Calculated properties

Compound; Symmetry; System; Theory; Remark; Result
tetragonal Cu2HgO4; #88; interstitial H, in equilibrium with the phases into which the crystal would decompose; r2SCAN with HSE06 band edges; further charges may be stable; defect formation energy E^f for a mid-gap Fermi level 0.54 eV
monoclinic Cu2MgSiSeS3; #8; (111) facet, Cu-terminated, with S beneath, from the bulk band edges; r2SCAN; -; conduction band minimum below the vacuum level 3.42 eV
orthorhombic Nb2O2(SO4)3; #33; O-site Cl, site 4a at 0.12 0.65 0.23; r2SCAN with HSE06 band edges; further charges may be stable; "number of unpaired electrons per defect of charge +1 0.00; number of unpaired electrons per defect of charge 0 1"
strontianite (SrCO3); #62; -; r2SCAN; -; calculated band-gap energy 5.14 eV